Calculated properties

1. tetragonal intermetallic La2PdZn7 in P-4m2: DFT-r2SCAN ε′(633 nm) -9.1, imaginary part of the relative permittivity at 633 nm 14
2. hexagonal titanium telluride (Ti5Te) in P-62m: DFT-r2SCAN ε′(633 nm) -0.92, imaginary part of the relative permittivity at 633 nm 34
3. hexagonal ytterbium copper germanide (YbCuGe) in P6_3/mmc: DFT-r2SCAN ε′(633 nm) -11, imaginary part of the relative permittivity at 633 nm 17
4. monoclinic AgGe3Te4 in Pm: r2SCAN+rVV10 ε′(633 nm) 2.0, imaginary part of the relative permittivity at 633 nm 38
5. monoclinic intermetallic Sc2Pt2In3Ga in Cm: DFT-r2SCAN ε′(633 nm) -0.31, imaginary part of the relative permittivity at 633 nm 20
6. monoclinic intermetallic Li6Tl3In in P2_1/m: DFT-r2SCAN ε′(633 nm) -25, imaginary part of the relative permittivity at 633 nm 18
7. cubic ordered CaIn0.5Al0.5 in Fm-3m: DFT-r2SCAN ε′(633 nm) -8.3, imaginary part of the relative permittivity at 633 nm 15
8. Sr2Ni3AgSb4 in P-4m2: DFT-r2SCAN ε′(633 nm) -1.6, imaginary part of the relative permittivity at 633 nm 6.7
9. cubic intermetallic CaMgPdAg in F-43m: DFT-r2SCAN ε′(633 nm) -13, imaginary part of the relative permittivity at 633 nm 2.6
10. Heusler Ru2MnGa in Fm-3m: DFT-r2SCAN ε′(633 nm) 4.2, imaginary part of the relative permittivity at 633 nm 30
11. trigonal magnesium iridium zinc silicide (MgIrZnSi) in P-3m1: DFT-r2SCAN ε′(633 nm) 3.5, imaginary part of the relative permittivity at 633 nm 10
12. orthorhombic intermetallic HfNiRhAu in Pmmm: DFT-r2SCAN ε′(633 nm) 17, imaginary part of the relative permittivity at 633 nm 38
13. orthorhombic intermetallic Sr2AgAu in Amm2: DFT-r2SCAN ε′(633 nm) -5.3, imaginary part of the relative permittivity at 633 nm 9.9
14. La6Pt5 in C2/m: DFT-r2SCAN ε′(633 nm) -11, imaginary part of the relative permittivity at 633 nm 14
15. ScMgAg2 in P4/mmm: DFT-r2SCAN ε′(633 nm) -0.67, imaginary part of the relative permittivity at 633 nm 12
16. Ca2Cu3AuGa4 in P-4m2: DFT-r2SCAN ε′(633 nm) -18, imaginary part of the relative permittivity at 633 nm 15
17. tetragonal intermetallic LaZrIr2Zn in I-4m2: DFT-r2SCAN ε′(633 nm) 9.3, imaginary part of the relative permittivity at 633 nm 25
18. trigonal bismuth copper telluride (Bi4CuTe7) in P-3m1: r2SCAN+rVV10 ε′(633 nm) 16, imaginary part of the relative permittivity at 633 nm 46
19. La2Ni2Ga in Immm: DFT-r2SCAN ε′(633 nm) -0.15, imaginary part of the relative permittivity at 633 nm 25
20. tetragonal intermetallic ScPd3In2 in P4/mmm: DFT-r2SCAN ε′(633 nm) -3.9, imaginary part of the relative permittivity at 633 nm 13
21. orthorhombic intermetallic Y2GaSn in Amm2: DFT-r2SCAN ε′(633 nm) 7.2, imaginary part of the relative permittivity at 633 nm 13
22. hexagonal intermetallic PdCd2In in P6_3/mmc: DFT-r2SCAN ε′(633 nm) -9.7, imaginary part of the relative permittivity at 633 nm 31
23. monoclinic tantalum iridium silicide (TaIrSi) in P2_1/m: DFT-r2SCAN ε′(633 nm) 13, imaginary part of the relative permittivity at 633 nm 26
24. tetragonal intermetallic Ca5PtAg4 in P4/mmm: DFT-r2SCAN ε′(633 nm) -11, imaginary part of the relative permittivity at 633 nm 9.5
25. TiRh4Al3 in P4/mmm: DFT-r2SCAN ε′(633 nm) 12, imaginary part of the relative permittivity at 633 nm 12
26. tetragonal yttrium rhodium silver carbide (Y2RhAgC) in P4/mmm: DFT-r2SCAN ε′(633 nm) 2.0, imaginary part of the relative permittivity at 633 nm 13
27. Au2PoS in Cm: r2SCAN+rVV10 ε′(633 nm) 3.6, imaginary part of the relative permittivity at 633 nm 20
28. monoclinic intermetallic HfRhZn11 in C2/m: DFT-r2SCAN ε′(633 nm) -3.5, imaginary part of the relative permittivity at 633 nm 18
29. LaMg14Al in Amm2: DFT-r2SCAN ε′(633 nm) -27, imaginary part of the relative permittivity at 633 nm 17
30. monoclinic intermetallic MgNiZn11 in C2/m: DFT-r2SCAN ε′(633 nm) -17, imaginary part of the relative permittivity at 633 nm 26
31. SrIrPdGaSn in P4/nmm: DFT-r2SCAN ε′(633 nm) -8.7, imaginary part of the relative permittivity at 633 nm 16
32. tetragonal intermetallic YPt2Zn2 in I4/mmm: DFT-r2SCAN ε′(633 nm) -4.0, imaginary part of the relative permittivity at 633 nm 14